Calculated properties

- LiCuH3 (space group Pm-3m): r2SCAN meta-GGA ρ(300 K) for 8 nm × 8 nm wire from r2SCAN 18.4 μΩ-cm
- Ga2 Ge1 P2 (space group Imm2): r2SCAN meta-GGA crystallographic density D$_{x}$ 4.38 g/cm³, energy relative to competing phases 43 meV per atom, cohesive energy E$_{c}$ 3.64 eV/atom
- strontium bromide iodide (space group Pnma): r²SCAN+rVV10 mean refractive index change per unit pressure 18.80 10⁻³ per GPa, stress-optical constant C$_{max}$ 8.7 per TPa, largest longitudinal-mode acousto-optic figure of merit 13.76 10⁻¹⁵ s³/kg, highest value of the Brillouin figure n⁷p²/(ρv) 244.2 10⁻⁹ m² s/kg
- Ba1 Br3 Na1 (space group Cmcm): Boltzmann equation in r²SCAN κ$_{l}$,avg at T = 300 K (r²SCAN) 0.66 W m-1 K-1
- Al2 Ba1 Pt2 (space group I4/mmm): r2SCAN meta-GGA solar absorptance α$_{s}$ (flat surface) 33 %, −ε$_{1}$/ε$_{2}$ at 633 nm 1.03, optical reflectivity at a wavelength of 633 nm 73 %, luminous transmittance in daylight (10 nm film) 33 %, reflectance difference between polarizations at 633 nm 10 points
- B2 Li2 Se5 (space group Cmme): r2SCAN meta-GGA formation energy per atom -0.59 eV/atom
- As1 K1 S2 (space group P2$_{1}$/c), no spin: r²SCAN+rVV10 G-modulus 6 GPa, Young's modulus 15.8 GPa
- BiNbS2 (space group P63/mmc): r2SCAN meta-GGA formation energy per atom -0.95 eV/atom